## OH-terminated SiO2(101) (α-cristobalite, single silanols, 4.9 OH nm⁻²), etch step (*O)3SiH + HF(g) → (*O)2SiHF + *OH (HF breaking the Si-O back bond), 1.63 nm² slab model
r²SCAN+rVV10 results
change in the cell's outward dipole (with the products adsorbed, from the surface before the step): 0.04 e Å

## (2×1)-reconstructed Si(001) slab with the remaining surface sites capped by Cl atoms, reaction Br* + H* → HBr(g) (recombinative desorption) at the two atoms of one dimer (Si-Br and Si-H), lateral cell size 2.36 nm²
r²SCAN+rVV10 results
change in the cell's outward dipole (after the step, with any gaseous product gone, from the surface before the step): 0.00 e Å

## H-terminated Ge(100)-(2×1) (one H per dimer atom), etch step (*Ge)GeF3 + H2O(g) → *GeH + GeF3(OH)(g) (H2O breaking the last Ge-Ge back bond; once the site has reacted with 2 HF), 1.28 nm² slab model
r²SCAN+rVV10 results
change in the cell's outward dipole (at the transition state, from the surface before the step): 0.09 e Å
Hirshfeld charge of the reacting O atom (at the transition state): -0.21 e
Hirshfeld charge of the reacting H atom (at the transition state): 0.02 e

## β-Si3N4(0001) slab capped with 6.0 OH/nm² and 6.0 NH/nm², etch step (*N)2(*NH)Si(OH) + HF(g) → (*N)(*NH)SiF(OH) + *NH (HF breaking the Si-N back bond (to *N), with a neighbouring group of the surface as the proton's relay), 1.50 nm² slab model
r²SCAN+rVV10 results
remark: the surface is metastable, as it has a lower form
change in the cell's outward dipole (with the products adsorbed, from the surface before the step): 0.13 e Å

## Si0.5Ge0.5(100), with OH on each dimer's Si and H on its Ge, on alternate sides of the row, etch step (*Ge)(*GeH)(*Si)Si(OH) + HBr(g) → (*Ge)(*GeH)SiBr(OH) + *SiH (HBr breaking the Si-Si back bond), at the Si that starts bonded to O at 1.66, Si at 2.36, Ge at 2.40 and Ge at 2.47 Å, whose 2.36 Å bond breaks, 1.22 nm² cell
r²SCAN+rVV10 results
remark: one random arrangement of the alloy; other bonds change too
change in the cell's outward dipole (with the products adsorbed, from the surface before the step): -0.09 e Å